Sr3RuO6 (C2/m, monoclinic) by PBEsol+DMFT => largest long-lived d-shell local moment in the paramagnetic state 1.484 μ_B, largest equal-time local magnetic moment of any d shell 2.125 μ_B, quasiparticle mass renormalisation 2.369
WMn3Te8 (R-3m, rhombohedral) by rev-vdW-DF2 => formation energy per atom -0.07 eV/atom
fergusonite LuNbO4 (C2/c), +2% uniaxial strain along [010] by r2SCAN => me* 1.80 m0
PbAg2IrF8 (P2/m, monoclinic) by r2SCAN => density 7.246 g cm⁻³, mean nearest-neighbour distance 2.144 Å, length of lattice vector a 4.264 Å, unit-cell edge length b 7.567 Å, cell length c 5.496 Å, β (conventional cell) 97.45 degrees
Mo2S3Te, sheet by WC (remark: doubtful) => electron affinity χ 4.55 eV
VPt3 (P63/mmc, hexagonal) by LDA (remark: doubtful: the run may have ended in a false, metastable or unconverged electronic or spin state) => magnetization M 0.00 μB per atom [experimental value: VPt3 (Cu3Au type, Pm-3m): saturation moment per atom 0.0253 μB (atomically ordered)]
Pb2AuO2I (R-3m, rhombohedral) by LDA => lowest Γ-point phonon frequency excluding acoustic modes (imaginary reported as negative) 30.84 1/cm
CoAg2Cu2 (I4/mmm), -1% biaxial strain in the (001) plane by mTASK => density of electronic states g(E) within roughly 0.2 eV on either side of the Fermi level 0.375 states/eV per atom, spin polarization near the Fermi level -33.89 %, largest local magnetic moment (spin contribution) 2.008 μ_B
Co2CrGaO6 (R3, rhombohedral), +1.6% biaxial strain in the (0001) plane by vdW-DF-C09 => largest local magnetic moment (spin contribution) 2.473 μ_B
HfZr2TiN4 (Fmmm) by MACE-MPA-0 (machine-learned potential) => formation energy per atom -1.74 eV/atom
B6NP4As (P3m1, trigonal), at 10 GPa by r2SCAN => atomic volume 10.5 Å³ per atom
Mo2Ni3Au3 (Pmmn, orthorhombic) by MACE-MPA-0 (machine-learned potential) => arithmetic mean of the Voigt and Reuss shear moduli 55.65 GPa, isotropic Young's modulus in the Voigt–Reuss–Hill (VRH) scheme 153.2 GPa, Poisson's ratio νH in the Hill approximation 0.376, speed of sound (longitudinal, polycrystalline) 4.564 km s⁻¹, aggregate shear-wave velocity VS 2.032 km s⁻¹, ΘD (elastic) 278.2 K